beta-N4Si3 in P6_3/m, complex formed by a C-on-Si substitution and a Ti-on-Si substitution, net spin 1 μB at charge +1 and 0 μB at charge 0, in a metastable form at charge +1
functional: HSE06
remark: such values missed their lab check
effective phonon energy (charge +1, along the +1/0 configuration coordinate): 53 meV
relaxation energy (charge 0, from the geometry of charge +1): 0.81 eV
Huang Rhys factor (charge 0, from the geometry of charge +1): 11
effective phonon energy (charge 0, along the +1/0 configuration coordinate): 62 meV
emission width at 0 K (electron capture at charge +1): 0.61 eV